Computed values

At the r²SCAN with spin–orbit coupling level, hole-type charge carriers in monoclinic Sr2Cu2ZrS5 (space group C2/m) (remark: The undoped crystal's own electrons and holes change the coefficient by 10 μV/K or more up to 10¹⁸ per cm³ at 300 K, up to 10¹⁹ at 600 K and up to 10²⁰ at 900 K, and the second set's often at heavier doping and lower temperature too. Those values, of which some even have their sign reversed, hang on the gap, and on giving electrons and holes the same relaxation time. r2SCAN usually makes a gap too narrow. HSE06 gives these bands a gap of 0.91 eV) shows a thermopower S with 1e+18 carriers/cm³ at 600 K of -44 μV K⁻¹, a thermopower S with 1e+19 carriers/cm³ at 600 K of 232 μV K⁻¹, a thermopower S with 1e+20 carriers/cm³ at 600 K of 245 μV K⁻¹ and a thermopower S with 1e+21 carriers/cm³ at 600 K of 116 μV K⁻¹. At the r²SCAN with spin–orbit coupling level, CB electrons in triclinic NbSe2Cl2 (space group P-1) (remark: The undoped crystal's own electrons and holes change the coefficient by 10 μV/K or more up to 10¹⁸ per cm³ at 900 K, and the second set's often at heavier doping and lower temperature too. Those values hang on the gap, and on giving electrons and holes the same relaxation time. r2SCAN usually makes a gap too narrow. HSE06 gives these bands a gap of 1.87 eV) shows a thermopower S with 1e+18 carriers/cm³ at 600 K of -727 μV K⁻¹, a thermopower S with 1e+19 carriers/cm³ at 600 K of -529 μV K⁻¹, a thermopower S with 1e+20 carriers/cm³ at 600 K of -330 μV K⁻¹ and a thermopower S with 1e+21 carriers/cm³ at 600 K of -133 μV K⁻¹. At the HSE06 with spin–orbit coupling level, hole-type charge carriers in monoclinic LiYW2O8 (lithium yttrium tungstate) (space group P2/c) shows a thermopower S with 1e+18 carriers/cm³ at 600 K of 763 μV K⁻¹, a thermopower S with 1e+19 carriers/cm³ at 600 K of 565 μV K⁻¹, a thermopower S with 1e+20 carriers/cm³ at 600 K of 368 μV K⁻¹ and a thermopower S with 1e+21 carriers/cm³ at 600 K of 181 μV K⁻¹. According to r²SCAN with spin–orbit coupling, CB electrons in tetragonal Zr3Pd4Bi2Sb2 (space group I-42m) (remark: The undoped crystal's own electrons and holes change the coefficient by 10 μV/K or more up to 10¹⁸ per cm³ at 600 K and up to 10¹⁹ at 900 K, and the second set's often at heavier doping and lower temperature too. Those values hang on the gap, and on giving electrons and holes the same relaxation time. HSE06 gives these bands a gap of 0.58 eV) has a thermopower S with 1e+18 carriers/cm³ at 600 K of -346 μV K⁻¹, a thermopower S with 1e+19 carriers/cm³ at 600 K of -329 μV K⁻¹, a thermopower S with 1e+20 carriers/cm³ at 600 K of -194 μV K⁻¹ and a thermopower S with 1e+21 carriers/cm³ at 600 K of -106 μV K⁻¹.